Calculations on Cu2Ag3Au2 in Cmmm with SOGGA yield a computed band gap of 0.00 eV.